Calculated properties

cotunnite HfO2, under 4.5 GPa
functional: PBE
hole mass (harmonic mean over directions): 1.032 m_e

RhCo (R-3m)
functional: WC
computed band gap: 0.00 eV

ordered In0.4Al0.4Ga0.2As (C2)
functional: PBE
volume: 26.2 Å³/atom

In2GeSiO7 (Cm), +1.2% biaxial strain in the (010) plane
functional: SevenNet-l3i5 (machine-learned potential)
volume: 13.0 Å³/atom